First-principles data

O vacancy with added 2 H near the interface of amorphous Al2O3 on ZnO(11-20), distance from interface 1 into the ZnO: 0.5 Å by HSE06 (remark: one site in one model; this method missed its lab check) → isotropic 1H hyperfine splitting constant of the atom bearing the most spin density, in the +1 charge state 508.8 MHz